## murdochite-type Ni6MnO8 [Fm-3m], (100) surface
r²SCAN+U results
surface energy: 1.18 J/m2

## (101) monoclinic Sc<sub>4</sub>Te<sub>5</sub> surface [C2/m, no. 12]
r2SCAN meta-GGA results
surface energy: 0.36 J/m2

## (11-20) rhombohedral Fe<sub>2</sub>SiO<sub>4</sub> surface [R3m, no. 160]
r2SCAN meta-GGA results
surface energy: 1.73 J/m2

## (107) tetragonal Zr<sub>3</sub>Ag<sub>4</sub> surface [I4/mmm, no. 139]
r2SCAN meta-GGA results
surface energy: 1.57 J/m2

## InGa2AlO6 [C2/c], (22-1) surface
r2SCAN meta-GGA results
surface energy: 1.20 J/m2

## (010) orthorhombic Ti<sub>3</sub>WMo<sub>2</sub>B<sub>4</sub> surface [Amm2, no. 38]
r2SCAN meta-GGA results
surface energy: 3.31 J/m2

## RbCu2VS4 [Ama2], (010) surface
r2SCAN meta-GGA results
surface energy: 0.15 J/m2

## Mg8Hg4CdZn3S16 [I-4m2], (001) surface
r2SCAN meta-GGA results
surface energy: 0.68 J/m2

## (210) tetragonal Nb<sub>5</sub>GaSn<sub>2</sub> surface [I4/mcm, no. 140]
r2SCAN meta-GGA results
surface energy: 2.03 J/m2

## (101) monoclinic Ni<sub>3</sub>Cu<sub>4</sub>Zn surface [C2/m, no. 12]
r2SCAN meta-GGA results
surface energy: 1.74 J/m2

## (011) orthorhombic Y<sub>2</sub>Ni<sub>5</sub>Cu<sub>5</sub> surface [Pmmm, no. 47], NM calculation
RPBE results
surface energy: 1.45 J/m2

## (30-1) monoclinic Be<sub>2</sub>Ge<sub>2</sub>AsP<sub>3</sub> surface [C2, no. 5]
r²SCAN+rVV10 results
surface energy: 1.26 J/m2

## (212) alpha-Nb<sub>2</sub>C surface [Pnma, no. 62]
r2SCAN meta-GGA results
surface energy: 3.06 J/m2

## (001) orthorhombic HfWRe surface [Imma, no. 74]
r2SCAN meta-GGA results
surface energy: 3.35 J/m2

## (510) monoclinic Fe<sub>7</sub>Al<sub>3</sub> surface [C2/m, no. 12]
r2SCAN meta-GGA results
surface energy: 2.06 J/m2

## TbFeSi2 [P21/m], (001) surface
r2SCAN meta-GGA results
surface energy: 1.60 J/m2

## (10-1) triclinic LiSr<sub>3</sub>Pd surface [P-1, no. 2]
r2SCAN meta-GGA results
surface energy: 0.41 J/m2

## (11-22) hexagonal W<sub>2</sub>Mn<sub>3</sub>Si surface [P6<sub>3</sub>/mmc, no. 194]
r2SCAN meta-GGA results
surface energy: 2.59 J/m2

## (001) monoclinic MgInF<sub>5</sub> surface [C2/c, no. 15]
r2SCAN meta-GGA results
remark: perhaps lowered by a distortion
surface energy: 0.26 J/m2

## (1-21) monoclinic Ca<sub>7</sub>GaIr<sub>16</sub>O<sub>48</sub> surface [Cm, no. 8]
r2SCAN meta-GGA results
surface energy: 0.91 J/m2

## (10-11) hexagonal Ta<sub>2</sub>V<sub>3</sub>Si surface [P6<sub>3</sub>/mmc, no. 194]
r2SCAN meta-GGA results
surface energy: 2.79 J/m2

## (201) orthorhombic Ac<sub>2</sub>S<sub>3</sub> surface [Pnma, no. 62]
r2SCAN meta-GGA results
surface energy: 0.68 J/m2

## (001) monoclinic Sr<sub>2</sub>LuNbO<sub>6</sub> surface [P2<sub>1</sub>/c, no. 14]
r2SCAN meta-GGA results
surface energy: 1.21 J/m2

## (10-10) hexagonal Ac<sub>3</sub>Pt<sub>5</sub> surface [P-62m, no. 189]
r2SCAN meta-GGA results
surface energy: 1.05 J/m2